Task: estimate the r2SCAN result for GaZnMn2 (I4/mmm).
Answer: N_3d(E_F) of Mn in states/(eV·Mn atom) 0.58, N_3d(E_F) of Zn in states/(eV·Zn atom) 0.012, N_4s(E_F) of Ga in states/(eV·Ga atom) 0.041 and N_4p(E_F) of Ga in states/(eV·Ga atom) 0.32

Task: estimate the r2SCAN result for Al8Pd4Sr (I4/mmm).
Answer: N_4d(E_F) of Sr in states/(eV·Sr atom) 0.40, N_4d(E_F) of Pd in states/(eV·Pd atom) 0.16 and N_3p(E_F) of Al in states/(eV·Al atom) 0.21

Q: What does r2SCAN give for Pt6FeNb (P4/mmm)?
A: The N_4d(E_F) of Nb in states/(eV·Nb atom) is 0.43, the N_3d(E_F) of Fe in states/(eV·Fe atom) is 1.19 and the N_5d(E_F) of Pt in states/(eV·Pt atom) is 0.35.

Q: What does r2SCAN give for Zn4Ca3Si2 (C2/m)?
A: The N_3d(E_F) of Ca in states/(eV·Ca atom) is 0.36, the N_3d(E_F) of Zn in states/(eV·Zn atom) is 0.005 and the N_3p(E_F) of Si in states/(eV·Si atom) is 0.19.

Q: What does r2SCAN give for Zn4Ni5V (P4/mmm)?
A: The N_3d(E_F) of V in states/(eV·V atom) is 1.43, the N_3d(E_F) of Ni in states/(eV·Ni atom) is 0.46 and the N_3d(E_F) of Zn in states/(eV·Zn atom) is 0.011.

Task: estimate the r2SCAN result for Zn2Cu5Ni (Pbam).
Answer: N_3d(E_F) of Ni in states/(eV·Ni atom) 0.67, N_3d(E_F) of Cu in states/(eV·Cu atom) 0.12 and N_3d(E_F) of Zn in states/(eV·Zn atom) 0.007

Q: What does r2SCAN give for V2IrPt8 (C2/m)?
A: The N_3d(E_F) of V in states/(eV·V atom) is 1.28, the N_5d(E_F) of Ir in states/(eV·Ir atom) is 1.32 and the N_5d(E_F) of Pt in states/(eV·Pt atom) is 0.69.

Task: estimate the r2SCAN result for In2Pt2CoSc5 (P4/mbm).
Answer: N_3d(E_F) of Sc in states/(eV·Sc atom) 0.67, N_3d(E_F) of Co in states/(eV·Co atom) 0.46, N_5d(E_F) of Pt in states/(eV·Pt atom) 0.092, N_5s(E_F) of In in states/(eV·In atom) 0.052 and N_5p(E_F) of In in states/(eV·In atom) 0.36

Task: estimate the r2SCAN result for LaCu2Zn5 (Immm).
Answer: N_5d(E_F) of La in states/(eV·La atom) 1.14, N_4f(E_F) of La in states/(eV·La atom) 0.11, N_3d(E_F) of Cu in states/(eV·Cu atom) 0.088 and N_3d(E_F) of Zn in states/(eV·Zn atom) 0.008

Task: estimate the r2SCAN result for Ti2S (Pnma).
Answer: N_3d(E_F) of Ti in states/(eV·Ti atom) 0.86 and N_3p(E_F) of S in states/(eV·S atom) 0.041

Task: estimate the r2SCAN result for Ca2AuGa3 (Cm).
Answer: N_3d(E_F) of Ca in states/(eV·Ca atom) 0.39, N_5d(E_F) of Au in states/(eV·Au atom) 0.084, N_4s(E_F) of Ga in states/(eV·Ga atom) 0.029 and N_4p(E_F) of Ga in states/(eV·Ga atom) 0.42

Q: What does r2SCAN give for AuAg5Pd6 (Cmmm)?
A: The N_4d(E_F) of Pd in states/(eV·Pd atom) is 0.48, the N_4d(E_F) of Ag in states/(eV·Ag atom) is 0.059 and the N_5d(E_F) of Au in states/(eV·Au atom) is 0.11.

Q: What does r2SCAN give for AlZn2Ag9 (P4/mmm)?
A: The N_4d(E_F) of Ag in states/(eV·Ag atom) is 0.046, the N_3d(E_F) of Zn in states/(eV·Zn atom) is 0.004 and the N_3p(E_F) of Al in states/(eV·Al atom) is 0.59.

Task: estimate the r²SCAN+rVV10 result for PdGeTe4 (P2/m).
Answer: N_4d(E_F) of Pd in states/(eV·Pd atom) 0.27, N_4s(E_F) of Ge in states/(eV·Ge atom) 0.13, N_4p(E_F) of Ge in states/(eV·Ge atom) 0.16, N_5s(E_F) of Te in states/(eV·Te atom) 0.028 and N_5p(E_F) of Te in states/(eV·Te atom) 0.44

Task: estimate the r2SCAN result for CuIrRu (P4/nmm).
Answer: N_4d(E_F) of Ru in states/(eV·Ru atom) 0.91, N_5d(E_F) of Ir in states/(eV·Ir atom) 0.88 and N_3d(E_F) of Cu in states/(eV·Cu atom) 0.19

Q: What does r2SCAN give for Pd4LaCaGe2 (P-6m2)?
A: The N_3d(E_F) of Ca in states/(eV·Ca atom) is 0.24, the N_5d(E_F) of La in states/(eV·La atom) is 0.75, the N_4f(E_F) of La in states/(eV·La atom) is 0.087, the N_4d(E_F) of Pd in states/(eV·Pd atom) is 0.28, the N_4s(E_F) of Ge in states/(eV·Ge atom) is 0.037 and the N_4p(E_F) of Ge in states/(eV·Ge atom) is 0.74.

Task: estimate the r2SCAN result for PtYSi (P-6m2).
Answer: N_4d(E_F) of Y in states/(eV·Y atom) 0.87, N_5d(E_F) of Pt in states/(eV·Pt atom) 0.31 and N_3p(E_F) of Si in states/(eV·Si atom) 0.62

Q: What does r2SCAN give for GaNiS2 (P-4m2)?
A: The N_3d(E_F) of Ni in states/(eV·Ni atom) is 0.69, the N_4s(E_F) of Ga in states/(eV·Ga atom) is 0.007, the N_4p(E_F) of Ga in states/(eV·Ga atom) is 0.018 and the N_3p(E_F) of S in states/(eV·S atom) is 0.067.

Q: What does r2SCAN give for AlNiNb (Imma)?
A: The N_4d(E_F) of Nb in states/(eV·Nb atom) is 0.86, the N_3d(E_F) of Ni in states/(eV·Ni atom) is 0.46 and the N_3p(E_F) of Al in states/(eV·Al atom) is 0.14.

Q: What does r²SCAN+rVV10 give for PaInTl2Se4 (P2/m)?
A: The N_6s(E_F) of Tl in states/(eV·Tl atom) is 0.020, the N_6p(E_F) of Tl in states/(eV·Tl atom) is 0.078, the N_5s(E_F) of In in states/(eV·In atom) is 0.89, the N_5p(E_F) of In in states/(eV·In atom) is 0.016, the N_6d(E_F) of Pa in states/(eV·Pa atom) is 0.46 and the N_5f(E_F) of Pa in states/(eV·Pa atom) is 0.91.

Q: What does r2SCAN give for scandium monoselenide (ScSe) (P6_3/mmc)?
A: The N_3d(E_F) of Sc in states/(eV·Sc atom) is 1.02 and the N_4p(E_F) of Se in states/(eV·Se atom) is 0.036.

Task: estimate the r2SCAN result for MnAu6Zn12 (R-3).
Answer: N_3d(E_F) of Mn in states/(eV·Mn atom) 0.48, N_5d(E_F) of Au in states/(eV·Au atom) 0.049 and N_3d(E_F) of Zn in states/(eV·Zn atom) 0.005

Q: What does r2SCAN give for In4HfMg3 (I4/mmm)?
A: The N_5d(E_F) of Hf in states/(eV·Hf atom) is 0.93, the N_5s(E_F) of In in states/(eV·In atom) is 0.078 and the N_5p(E_F) of In in states/(eV·In atom) is 0.35.

Q: What does r2SCAN give for Zr4GaN2S (P-6m2)?
A: The N_4s(E_F) of Ga in states/(eV·Ga atom) is 0.016, the N_4p(E_F) of Ga in states/(eV·Ga atom) is 0.22, the N_4d(E_F) of Zr in states/(eV·Zr atom) is 0.56, the N_2p(E_F) of N in states/(eV·N atom) is 0.061 and the N_3p(E_F) of S in states/(eV·S atom) is 0.049.

Q: What does r2SCAN give for Pt5MgGe (P4/mmm)?
A: The N_5d(E_F) of Pt in states/(eV·Pt atom) is 0.63, the N_4s(E_F) of Ge in states/(eV·Ge atom) is 0.052 and the N_4p(E_F) of Ge in states/(eV·Ge atom) is 0.30.

Task: estimate the r2SCAN result for Al2AgCu (P4/mmm).
Answer: N_3d(E_F) of Cu in states/(eV·Cu atom) 0.10, N_4d(E_F) of Ag in states/(eV·Ag atom) 0.085 and N_3p(E_F) of Al in states/(eV·Al atom) 0.27

Task: estimate the r2SCAN result for hafnium tin carbide MAX phase.
Answer: N_5d(E_F) of Hf in states/(eV·Hf atom) 0.54, N_5s(E_F) of Sn in states/(eV·Sn atom) 0.025, N_5p(E_F) of Sn in states/(eV·Sn atom) 0.23 and N_2p(E_F) of C in states/(eV·C atom) 0.064

Task: estimate the r2SCAN result for Pd2Co3AgSe8 (R3m).
Answer: N_4d(E_F) of Ag in states/(eV·Ag atom) 0.15, N_3d(E_F) of Co in states/(eV·Co atom) 0.50, N_4d(E_F) of Pd in states/(eV·Pd atom) 0.46 and N_4p(E_F) of Se in states/(eV·Se atom) 0.45

Q: What does r2SCAN give for Sr2Au3Al (Pmm2)?
A: The N_4d(E_F) of Sr in states/(eV·Sr atom) is 0.53, the N_5d(E_F) of Au in states/(eV·Au atom) is 0.074 and the N_3p(E_F) of Al in states/(eV·Al atom) is 1.14.

Q: What does r2SCAN give for Sn4In4Mg3 (C2/m)?
A: The N_5s(E_F) of In in states/(eV·In atom) is 0.094, the N_5p(E_F) of In in states/(eV·In atom) is 0.32, the N_5s(E_F) of Sn in states/(eV·Sn atom) is 0.063 and the N_5p(E_F) of Sn in states/(eV·Sn atom) is 0.46.

Q: What does r2SCAN give for InCuHf4N2 (P-6m2)?
A: The N_5d(E_F) of Hf in states/(eV·Hf atom) is 0.57, the N_3d(E_F) of Cu in states/(eV·Cu atom) is 0.12, the N_5s(E_F) of In in states/(eV·In atom) is 0.016, the N_5p(E_F) of In in states/(eV·In atom) is 0.11 and the N_2p(E_F) of N in states/(eV·N atom) is 0.084.

Task: estimate the r2SCAN result for Zn6AuTi (P4/mmm).
Answer: N_3d(E_F) of Ti in states/(eV·Ti atom) 1.43, N_5d(E_F) of Au in states/(eV·Au atom) 0.061 and N_3d(E_F) of Zn in states/(eV·Zn atom) 0.009